Simulation summary

| compound | space group | system | method | remark | result | experiment |
|---|---|---|---|---|---|---|
| L12 MnPt₃(111) | Pm3̄m | 9.1 Å film | DFT (PBEsol) | - | total magnetic moment per atom 1.1 μB/atom | - |
| InGaO₃(0001) | R3̄ | 9.5 Å film | DFT (PBE) | - | electron affinity (EA) 4.6 eV | - |
| TiV₃O₈ | Cm | - | DFT (PBE) | - | mass per unit volume 3.915 g/cm^3; average nearest-neighbor distance ⟨d_NN⟩ 1.823 angstrom; lattice parameter a 12.07 angstrom; b 3.727 angstrom; unit cell dimension c 6.481 angstrom; cell angle beta (conventional cell) 107.0 degrees | - |
| Ti₂MnCo(110) | P4/mmm | 8.3 Å film | DFT (PBEsol) | doubtful | surface energy γ 2.7 J/m² | - |
| ordered Hf₀.₇₅Zr₀.₂₅S₂ | P3̄m1 | neutral H at an interstitial site, 36-atom cell, from the pure elements | SevenNet-0+D3(BJ) (machine-learned potential) | - | formation energy E_f 0.4 eV | - |
| YAl₃N₄ | Pmmm | - | DFT-LDA | doubtful: it includes the strain energy of another functional's geometry | ΔH_f -1.4 eV atom⁻¹ | - |
| LiIrGa2 | - | (110) film, about 8 Å thick, with Cd for the outermost Li | r2SCAN+rVV10 | - | D(E) averaged from about 0.2 eV below to about 0.2 eV above E_F 0.402 states/eV per atom | - |
| B1 yttrium bismuthide | - | - | revPBE | - | D(E) averaged from about 0.2 eV below to about 0.2 eV above E_F 0.147 states/eV per atom | - |
| Al₂B₂PN₃ | Fmm2 | - | r2SCAN+D3(BJ) | - | ΔH_f -0.7 eV atom⁻¹ | - |
| ZrTa₂C₃ | P2/m | neutral vacant Ta site (site 1 of 3), 24-atom cell | DFT (PBEsol) | - | D(E) averaged from about 0.4 eV below to about 0.4 eV above E_F 0.238 states/eV per atom | - |
| ScCu₂AlO₄ | P2/m | neutral vacant Sc site, 32-atom cell | DFT (PBE) | - | average outward displacement of the defect's nearest neighbors 0.162 angstrom; largest displacement magnitude among host-lattice atoms 0.222 angstrom | - |
| HfTi₄VN₆ | P3m1 | O at the N position (site 2 of 6), 4.17% O | r2SCAN meta-GGA | doubtful: a reported test of magnetic order or of stability may not show what is said of it | D(E) averaged from about 0.4 eV below to about 0.4 eV above E_F 0.437 states/eV per atom | - |
| ordered In₀.₂Ga₀.₈P(100) | Imm2 | 5.9 Å film | HSE06@PBE | - | electron affinity (EA) 4.6 eV | - |
| TaNbWC₃(010) | Imm2 | 6.7 Å film | WC | - | work function φ 3.7 eV | - |
| 2H-gallium phosphide(101̄0) | - | 9.9 Å film | DFT-LDA | - | electron affinity (EA) 4.1 eV | GaP (F-43m): electron affinity = 4 eV (300 K) |
| BaSi₆N₈ | Imm2 | C at the N position (site 1 of 3), 12.5% C | r2SCAN meta-GGA | - | lattice parameter a 8.015 angstrom; b 9.358 angstrom; unit cell dimension c 4.907 angstrom; ⟨d⟩ from the doped site to its 3 NNs 1.825 angstrom; relative change in volume per atom 2.459 % | - |